We ran r²SCAN on In4AlP4Sb (I-4m2) (remark: doubtful: it includes the strain energy of another functional's geometry) and found that its energy of formation is -0.4 eV per atom. We ran rVV10 on a sheet of Hf2S10Sn2Zr (#8) (layer number N = 1) and found that its energy of formation is -1.1 eV per atom. When AlBiSe (#11) is calculated with GAM (remark: doubtful: it includes the strain energy of another functional's geometry), the energy of formation is 0.0 eV per atom. We ran GGA-PBEsol on Al10CoCuW4 (#123) and found that its energy of formation is -0.1 eV per atom. When MnSe4Ti (#12) is calculated with rev-vdW-DF2, the energy of formation is -0.8 eV per atom. When Mg5PdAg4 (P4/mmm) is calculated with PET-MAD-S 1.6 (machine-learned potential), the energy of formation is -0.3 eV per atom. When Sr3MgPd3 (Cmcm) is calculated with PET-MAD-S 1.6 (machine-learned potential), the energy of formation is -0.6 eV per atom. When a sheet of Hf2Se8TaZr (#6) (layer number N = 1) is calculated with HSE06+D3(BJ) (remark: doubtful: it includes the strain energy of another functional's geometry), the energy of formation is -1.2 eV per atom. We ran r²SCAN on HfMg2O10Ti3 (#8) and found that its energy of formation is -3.4 eV per atom. We ran r²SCAN+rVV10 on a sheet of Ag2Cl6Hf (#162) (layer number N = 1) and found that its energy of formation is -1.4 eV per atom. We ran vdW-DF on BaCa3Fe2O12Sr2 (#81) (remark: doubtful: it includes the strain energy of another functional's geometry) and found that its energy of formation is -2.3 eV per atom. We ran r²SCAN on NiPPd (#129) and found that its energy of formation is -0.5 eV per atom. We ran GGA-PBEsol on Al3TiZr4 (#69) and found that its energy of formation is -0.3 eV per atom. We ran SevenNet-l3i5+D3(BJ) (machine-learned potential) on Ca2CdSb2 (#62) and found that its energy of formation is -0.8 eV per atom. When OPdSc3 (#63) is calculated with GGA-PBEsol, the energy of formation is -1.6 eV per atom. We ran HSE on LaFe (R-3m) (remark: doubtful: it includes the strain energy of another functional's geometry) and found that its energy of formation is 0.4 eV per atom. When Hf2N4NbTi (#160) is calculated with r²SCAN+D3(BJ) (remark: doubtful: it includes the strain energy of another functional's geometry), the energy of formation is -1.8 eV per atom. When Nb3SeTe5 (#8) is calculated with r²SCAN+D3(BJ), the energy of formation is -0.6 eV per atom. We ran GGA-PBEsol on InGa3Al2N4P2 (C2) (remark: doubtful: it relaxed to a cell whose proportions differ from the given one's by over 8%) and found that its energy of formation is -0.4 eV per atom. When AuCdTi2 (#11) is calculated with DFT-LDA (remark: doubtful: it includes the strain energy of another functional's geometry), the energy of formation is -0.3 eV per atom. When CoMoNi2Si5 (#119) is calculated with HSE (remark: doubtful: it includes the strain energy of another functional's geometry), the energy of formation is -0.2 eV per atom. We ran r²SCAN on InAl2Ga2BP6 (Cm) and found that its energy of formation is -0.4 eV per atom. We ran PET-MAD-S 1.6 (machine-learned potential) on CuRbS2Zn (#67) and found that its energy of formation is -1.0 eV per atom. We ran r²SCAN on a sheet of I2Mg2Se (#164) (layer number N = 1) (remark: doubtful: it includes the strain energy of another functional's geometry) and found that its energy of formation is -1.4 eV per atom. When C5OZr6 (#12) is calculated with GGA-PBEsol, the energy of formation is -1.3 eV per atom. When Rb2NaAs (P63/mmc) is calculated with GGA-PBEsol, the energy of formation is -0.3 eV per atom. We ran r²SCAN on AsGaInN (#8) and found that its energy of formation is -0.1 eV per atom. We ran GGA-PBEsol on B2La4N2O3 (#8) and found that its energy of formation is -2.1 eV per atom. When Pd5Te2 (C2/m) is calculated with PET-OMat-S (machine-learned potential), the energy of formation is -0.3 eV per atom. When Ca3Zn2Ge4 (C2/m) is calculated with vdW-DF3-opt1 (remark: doubtful: it includes the strain energy of another functional's geometry), the energy of formation is -0.6 eV per atom. When Ir3SeSTe4 (Cm) is calculated with DFT-LDA (remark: doubtful: it includes the strain energy of another functional's geometry), the energy of formation is -0.3 eV per atom. We ran PET-OMat-S+D3(BJ) (machine-learned potential) on Cu2Se3Zr (#11) and found that its energy of formation is -0.7 eV per atom.